{"compound": "tantalum monoarsenide", "space_group": "No. 109", "system": "unsupported Ø 1.86 nm nanowire with [100] axial orientation, made, 54 atoms per repeat, as Ta27As27", "method": "DFT-r2SCAN", "remark": "partly reconstructed from the ideal cut; magnetic here, unlike the bulk, perhaps spuriously", "average relaxation-induced bond strain with respect to the ideal as-cut geometry [%]": 0.3, "max. NW cross-sectional width (nucleus to nucleus) [Å]": 17.7}
{"compound": "tantalum(IV) carbide", "space_group": "No. 225", "system": "unsupported Ø 0.61 nm nanowire with [111] axial orientation, made, 20 atoms per repeat, as Ta10C10", "method": "DFT-r2SCAN", "remark": "magnetic here, unlike the bulk, perhaps spuriously", "average relaxation-induced bond strain with respect to the ideal as-cut geometry [%]": -5.3, "max. NW cross-sectional width (nucleus to nucleus) [Å]": 5.1}
{"compound": "rhenium", "space_group": "No. 194", "system": "unsupported Ø 0.65 nm nanowire with [0001] axial orientation, made, 10 atoms per repeat", "method": "DFT-r2SCAN", "average relaxation-induced bond strain with respect to the ideal as-cut geometry [%]": -3.9, "max. NW cross-sectional width (nucleus to nucleus) [Å]": 5.3}
{"compound": "AlSc", "space_group": "No. 221", "system": "unsupported Ø 0.78 nm nanowire with [110] axial orientation, made, 12 atoms per repeat, as Al6Sc6", "method": "DFT-r2SCAN", "remark": "magnetic here, unlike the bulk, perhaps spuriously", "average relaxation-induced bond strain with respect to the ideal as-cut geometry [%]": -1.3, "max. NW cross-sectional width (nucleus to nucleus) [Å]": 6.5}
{"compound": "diplatinum silicide", "space_group": "No. 139", "system": "unsupported Ø 0.46 nm nanowire with [110] axial orientation, made, 6 atoms per repeat, as Pt4Si2", "method": "DFT-r2SCAN", "remark": "partly reconstructed from the ideal cut", "average relaxation-induced bond strain with respect to the ideal as-cut geometry [%]": -1.1, "max. NW cross-sectional width (nucleus to nucleus) [Å]": 3.6}
{"compound": "PdSi", "space_group": "Pnma", "system": "free-standing 0.73 nm diameter [100] nanowire, 16 atoms per repeat, as Pd8Si8", "method": "DFT-r2SCAN", "remark": "partly reconstructed from the ideal cut", "average relaxation-induced bond strain with respect to the ideal as-cut geometry [%]": -1.7, "max. NW cross-sectional width (nucleus to nucleus) [Å]": 6.5}
{"compound": "Ta2N", "space_group": "P-3m1", "system": "free-standing 0.62 nm diameter [10-10] nanowire, 12 atoms per repeat, as Ta8N4", "method": "DFT-r2SCAN", "remark": "magnetic here, unlike the bulk, perhaps spuriously", "average relaxation-induced bond strain with respect to the ideal as-cut geometry [%]": -4.1, "max. NW cross-sectional width (nucleus to nucleus) [Å]": 4.8}